First-principles data

- Nb6Al7 (R-3m): HSE06 hybrid DFT density of states N(E) averaged over approximately E_F ± 0.4 eV 0.482 states/eV per atom
- Zn4PdCa2Si3 (P-4m2, #115), Ag on the Zn site (site 1 of 3), 1 in 12: HSEsol density of states N(E) averaged over approximately E_F ± 0.4 eV 0.269 states/eV per atom
- InGa5N5As (Cm), neutral N vacancy (site 1 of 5), 36-atom cell: HSE06 hybrid DFT density of states N(E) averaged over approximately E_F ± 0.4 eV 0.086 states/eV per atom
- Rh7Ru (Fm-3m, #225), neutral interstitial O atom, 32-atom cell: vdW-DF3-opt1 density of states N(E) averaged over approximately E_F ± 0.4 eV 1.278 states/eV per atom
- In6YLa (P4/mmm, #123), Sr on the La site, 1 in 4: r2SCAN+SOC density of states N(E) averaged over approximately E_F ± 0.4 eV 0.439 states/eV per atom
- InNi8Sc3 (P3m1, #156): r2SCAN meta-GGA density of states N(E) averaged over approximately E_F ± 0.4 eV 0.802 states/eV per atom
- Y2TeSe (P4mm), neutral Se-on-Te antisite, 32-atom cell: HSE06 hybrid DFT density of states N(E) averaged over approximately E_F ± 0.4 eV 0.431 states/eV per atom
- Ca2FeN2 (C2/m), S substituting for N (next to 2 Fe), 1 in 12: r2SCAN+rVV10 (remark: not the ground state; doubtful: the cells may be in different spin or electronic states, so their differences needn't come from the stated change) density of states N(E) averaged over approximately E_F ± 0.4 eV 0.175 states/eV per atom, spin polarization ratio near the Fermi energy -8.65 %, net μ_spin per cell 16.98 μB, maximum local spin moment 2.582 μB
- hexagonal CoMnGe (P6_3/mmc, #194), Ni on the Co site, 1 in 12: r2SCAN meta-GGA density of states N(E) averaged over approximately E_F ± 0.4 eV 0.463 states/eV per atom, spin polarization ratio near the Fermi energy -11.29 %, net μ_spin per cell 51.52 μB, maximum local spin moment 3.681 μB
- Ti2GaN (P63/mmc), W substituting for Ti, 1 in 16: HSE06 hybrid DFT density of states N(E) averaged over approximately E_F ± 0.4 eV 0.317 states/eV per atom
- Pt2VSe4Te2 (C2/m, #12), S on the Te site, 1 in 6: optB88-vdW density of states N(E) averaged over approximately E_F ± 0.4 eV 0.452 states/eV per atom, spin polarization ratio near the Fermi energy 46.88 %, net μ_spin per cell 3.549 μB, maximum local spin moment 1.754 μB
- RhIn5 (I4/mcm): HSE06 hybrid DFT density of states N(E) averaged over approximately E_F ± 0.4 eV 0.361 states/eV per atom
- Ni2H (P-3m1, #164): HSE03 (remark: doubtful: the cells may be in different spin or electronic states, so their differences needn't come from the stated change) density of states N(E) averaged over approximately E_F ± 0.4 eV 0.436 states/eV per atom, spin polarization ratio near the Fermi energy -61.36 %, maximum local spin moment 0.784 μB
- Al3RhMg2 (R-3m, #166): r2SCAN meta-GGA density of states N(E) averaged over approximately E_F ± 0.4 eV 0.321 states/eV per atom
- PtLa2Se (R-3m, #166): HSEsol density of states N(E) averaged over approximately E_F ± 0.4 eV 0.553 states/eV per atom
- AlNi3Y2Si4 (P-4m2, #115), neutral Si vacancy (site 1 of 3), 30-atom cell: r2SCAN meta-GGA density of states N(E) averaged over approximately E_F ± 0.4 eV 0.369 states/eV per atom